crystal	symmetry	system	functional	remark	result
fluorinated monoclinic HfO2(001) surface with 7.6 bridging F atoms per nm²	-	surface Hf atom (bonded to 4 O and 2 F, and to F of the adsorbate; 1.0 Å below the adsorbate-free surface's top heavy atom) beside intact adsorbed SiF4, θ = 0.95 nm⁻²	PBEsol ΔSCF on r2SCAN+rVV10 geometries	its lab check passed, but had no case like this; one of several forms of this termination; the surface is metastable, as it has a lower form; its calibration, in a metal, may not carry over; at best metastable, as a reacted form is lower; less sure for a transition metal in a compound	E_B(Hf 4f7/2) (adsorbate-free surface E_vac = 0, calibrated to one experimental line) 22.97 eV
bare AlN(10-10)	-	etch step *AlBr + HBr(g) → *AlBr-Br + H (on 1 N), where Br is shared with Al (HBr splitting its H-Br bond; once the site has reacted with 1 HBr), 0.93 nm² cell	r2SCAN+rVV10	not checked against measurements	binding energy of the reactant to the surface (negative if bound) -0.93 eV
α-quartz SiO2	P3221	Al on Si's site next to Zr on Si's site, net spin 2 μB at charge +1 and 1 μB at charge 0, in a metastable form at charge +1	DD-r2SCAN	the same atoms are lower as another defect; such values missed their lab check	relaxation energy in charge state +1, from the equilibrium geometry of charge state 0 1.53 eV; electron–phonon coupling strength (Huang–Rhys factor) in charge state +1, from the geometry of charge state 0 46; 1D effective phonon energy ħΩ, charge +1, +1/0 CCD 28 meV; relaxation energy in charge state 0, from the equilibrium geometry of charge state +1 1.60 eV; electron–phonon coupling strength (Huang–Rhys factor) in charge state 0, from the geometry of charge state +1 45; 1D effective phonon energy ħΩ, charge 0, +1/0 CCD 30 meV
NH2 adsorbed on the Rh(211) surface with 1.7 preadsorbed EtCp ligands per nm²	-	lateral cell area: 1.78 nm²	optB88-vdW//rev-vdW-DF2	the same calculation in rev-vdW-DF2 missed its lab check on clean surfaces	formation energy ΔE_f with respect to gaseous NH3 and H2 -0.91 eV
In-Ga-Zn oxide (amorphous, 1:4:1 metal atomic ratio)	-	O atom (bonded to 1 In and 2 Ga; 3.76 Å from the defect) at an O vacancy holding one H (charge +1; as H on metal; the missing O was bonded to 1 In and 2 Ga; nearest metals Ga at 2.1 Å, In at 2.5 Å, Ga at 2.6 Å, Ga at 3.2 Å and Ga at 3.4 Å)	DFT-r2SCAN	such values missed their lab check; a learned potential made the glass	¹⁷O NMR quadrupolar coupling parameter C_Q 5.29 MHz; asymmetry parameter of the nuclear quadrupole interaction 0.05
HfF4(100) with a single HfF4 unit added	-	reaction HfH2* + 2 F* → HfH2F2(g) at the added Hf atom (originally bonded to 6 F), A = 1.52 nm² per surface cell	r2SCAN+rVV10	not checked against measurements	desorption energy (E_des) of the etch product 2.44 eV
wurtzite GaN	P63mc	defect pair of a N-site vacancy and a Mn-on-Ga substitution, spin-3/2 center with charge +2, near-Cs symmetry	DFT-HSE06	may be spin-contaminated	sum of Ga atomic spin populations -0.40 electrons; sum of Mn atomic spin populations 3.71 electrons; sum of N atomic spin populations -0.31 electrons
isolated slab with 2 metal-atom layers built from bulk ferroelectric Pca21 ZrO2 in the (010) orientation	-	c-axis polarization, substitution of 2 F for one O on both sides of the slab (2 per side, cell area 27 Å²)	r2SCAN+rVV10	not checked against measurements; it may have no barrier to the lower form; only metastable; the k-mesh can miss a band edge	ionisation potential averaged over the two faces 10.32 eV; electron affinity χ (two-surface average) 4.83 eV; calculated VBM–CBM gap (counting any surface states) 5.49 eV
elementary step AlH(CH3)2* → Al(CH3)2* + H* on the Al/Cu-terminated η2-CuAl(001) surface, with cell axes ordered b < c < a	-	-	RPBE//rev-vdW-DF2	this method puts whole depositions too far uphill	reaction energy for separately adsorbed reactants and products 0.26 eV
IrCp(CO)2 adsorbed on Ir(111) precovered with 7.4 O per nm²	-	lateral cell area: 1.61 nm²	r2SCAN+rVV10//rev-vdW-DF2	the same calculation in rev-vdW-DF2 missed its lab check on clean surfaces	energy of adsorption (negative = exothermic) -2.88 eV
hexagonal Zr	P63/mmc	F bound to a monovacancy, F coordination: 5 Zr, incl. E_f(vacancy), F source: F2 gas	DFT-r2SCAN	not checked against measurements	energy of solution ΔE_sol (ZPE not included) -2.50 eV; dissolution energy including zero-point vibrational energy -2.48 eV
Si40O40N18C10H14 model of amorphous SiOCN with 11 at.% hydrogen	-	reaction Si-N + HBr → Si-Br + H-N of one molecule with one Si-N bond, min. found across such bonds	r2SCAN on r2SCAN+rVV10 geometries	the same calculation in r2SCAN+rVV10 missed its lab check on reaction energies; the glass is a bond-switching model	energy of reaction from the separated gas molecule and glass, negative when energetically favored -0.64 eV